DFT results

formula & case & theory & remark & result \\
\hline
a-TiO$_2$ with an OH site density of 4.1 sites/nm² & bis(ethylcyclopentadienyl)ruthenium adsorbed on a full inhibitor layer of bis(dimethylamino)dimethylsilane (bound by SiMe2(NMe2)2 + H* → SiC4H12N* + C2H7N; 2.0 per nm²), less one molecule per cell,, 1.46 nm² cell & transition-state theory on optB88-vdW//r2SCAN+rVV10 & not checked against measurements; one patch of a glass that a learned potential made; with estimated vibrations & Arrhenius activation energy for molecular desorption (250 °C) 1.16 eV; log10[k$_{des}$,mol (s⁻¹)] at 150 °C 4.4; log10[k$_{des}$,mol (s⁻¹)] at 250 °C 7.1; log10[k$_{des}$,mol (s⁻¹)] at 350 °C 8.9 \\
a-HfO$_2$ with an OH site density of 6.7 sites/nm² & (cyclopentadienyl)tris(dimethylamido)hafnium adsorbed on a full inhibitor layer of butylamine (bound by BuNH2 + OH* → C4H10N* + H2O; 4.2 per nm²), less one molecule per cell,, 1.19 nm² cell & transition-state theory on r2SCAN+rVV10 & not checked against measurements; one patch of a glass that a learned potential made; with estimated vibrations & Arrhenius activation energy for molecular desorption (250 °C) 0.70 eV; log10 A (s⁻¹), molecular desorption, 250 °C 19.1; log10[k$_{des}$,mol (s⁻¹)] at 150 °C 10.7; log10[k$_{des}$,mol (s⁻¹)] at 250 °C 12.4 \\